{"formula": "TiCoSi", "sg": "P-62m", "xc": "optB88-vdW", "density of states within about 0.4 eV of the Fermi energy [states/eV per atom]": 0.709}
{"formula": "In5Ga2As2Sb5", "sg": "#160", "case": "neutral Sb-site vacancy (VSb) (site 1 of 5), 42-atom cell", "xc": "r²SCAN+D3(BJ)-ATM", "density of states within about 0.4 eV of the Fermi energy [states/eV per atom]": 0.101}
{"formula": "ZrPd14In", "sg": "#123", "case": "neutral In-on-Pd antisite (InPd) (site 3 of 5), 32-atom cell", "xc": "r2SCAN", "density of states within about 0.4 eV of the Fermi energy [states/eV per atom]": 0.840}
{"formula": "Ta3WSe8", "sg": "#8", "xc": "WC", "density of states within about 0.4 eV of the Fermi energy [states/eV per atom]": 0.472}
{"formula": "Fe3Al4", "sg": "#12", "xc": "r2SCAN", "density of states within about 0.4 eV of the Fermi energy [states/eV per atom]": 0.400, "spin polarization near the Fermi level [%]": -29.43, "highest spin moment of any atom [Bohr magnetons]": 2.275}
{"formula": "ScCoAl5", "sg": "#123", "case": "neutral Al-site vacancy (VAl) (12-fold site), 28-atom cell", "xc": "rev-vdW-DF2", "density of states within about 0.4 eV of the Fermi energy [states/eV per atom]": 0.389}
{"formula": "Pd14SnSb", "sg": "#123", "case": "neutral Pd-site vacancy (VPd) (site 3 of 5), 32-atom cell", "xc": "r2SCAN", "density of states within about 0.4 eV of the Fermi energy [states/eV per atom]": 0.939}
{"formula": "HfSnS2Te2", "sg": "P3m1", "case": "Bi substituting for Te (site 4 of 4), 1 in 12", "xc": "SCAN+rVV10", "density of states within about 0.4 eV of the Fermi energy [states/eV per atom]": 0.331}
{"formula": "Ba5As3", "sg": "#193", "xc": "r2SCAN", "density of states within about 0.4 eV of the Fermi energy [states/eV per atom]": 0.343}
{"formula": "LaW2Si2C", "sg": "P4/mmm", "xc": "r2SCAN", "density of states within about 0.4 eV of the Fermi energy [states/eV per atom]": 0.402}
{"formula": "Ti4CuGaN2", "sg": "P-6m2", "case": "Co substituting for Cu, 1 in 4", "xc": "HSE06", "density of states within about 0.4 eV of the Fermi energy [states/eV per atom]": 0.358}
{"formula": "RhCo2Ni3Al6", "sg": "P4mm", "case": "Pd substituting for Rh, 1 in 4", "xc": "r2SCAN", "density of states within about 0.4 eV of the Fermi energy [states/eV per atom]": 0.406, "spin polarization near the Fermi level [%]": 7.82, "highest spin moment of any atom [Bohr magnetons]": 0.697}